When the InAs–AlSb₀.₇₅As₀.₂₅ heterointerface, coherently strained to (001)-oriented GaSb is calculated with HSE06 + SOC, the conduction band offset ΔEc (positive if lower in InAs) is 1.22 eV, the valence band offset ΔEv (positive if lower in AlSb0.75As0.25) is -0.101 eV, the theoretical Eg(InAs) is 0.263 eV and the theoretical Eg(AlAs₀.₂₅Sb₀.₇₅) is 1.38 eV.